DFT results

When an adatom of S on free-standing monolayer 1T-ZrS2 is calculated with dielectric-dependent range-separated hybrid r2SCAN (remark: one charge is never the lowest in HSE06 (negative U); such values missed their lab check), the transition level above valence band (0/-1) is 2.82 eV, the transition level below conduction band (0/-1) is 0.03 eV, the transition level relative to the vacuum level (0/-1) is -4.68 eV, the transition level above valence band (-1/-2) is 1.78 eV, the transition level below conduction band (-1/-2) is 1.08 eV and the transition level relative to the vacuum level (-1/-2) is -5.73 eV.
When 3 H added to a Ga vacancy near the interface of a-Al₂O₃ deposited on a-InGa₃Zn₂O₈ (at a depth of 2.2 Å in amorphous InGa₃Zn₂O₈ from interface 1) is calculated with HSE06 (remark: one site in one model; this method missed its lab check), the isotropic O-17 hyperfine coupling of the atom with the most spin (charge state +1) is -86.3 MHz.